DFT results

Compound  Space group  System  Theory  Remark  Specific surface energy [J m-2]
(310)-oriented sulvanite-type Cu3TaTe4 surface  -  -  r²SCAN  may be polar  0.55
Lu3BiMo2O12  C2  (110) surface  r²SCAN+U  -  0.81
(130)-oriented Cs4CdPdTe4 surface  No. 72  -  r²SCAN+rVV10  -  0.28
(110)-oriented Li2AuAlAs2 surface  No. 33  -  r²SCAN  -  0.58
(021)-oriented BOF surface  No. 62  -  r²SCAN  -  0.08
(100)-oriented CaY3BiSe3 surface  No. 221  -  r²SCAN+rVV10  -  0.57
(100)-oriented ε-Ag3Sn surface  -  -  r²SCAN  -  0.71
(411)-oriented Mn4B6O13 surface  No. 217  -  r²SCAN+U  may be polar  1.32
(-111)-oriented ordered AgMg2.5Cd1.5I9 surface  No. 1  -  r²SCAN+rVV10  -  0.23
BaAl2Ge2  I4/mmm  (104) surface  PBEsol  -  0.64
(311)-oriented NaAlCr4O8 surface  No. 216  -  r²SCAN+U  -  1.38
BaZr2Ti4O13  C2/m  (401) surface  r²SCAN  -  0.37
(001)-oriented LiMg2Ga4 surface  No. 139  -  r²SCAN  -  0.73
(110)-oriented Zn3FeSe4 surface  No. 25  -  r²SCAN  perhaps lowered by a distortion  0.74
(110)-oriented Cs6TlGaSb4 surface  No. 11  -  r²SCAN  -  0.17
(0001)-oriented ordered Zr0.25Ti0.75 surface  No. 191  -  r²SCAN  -  2.01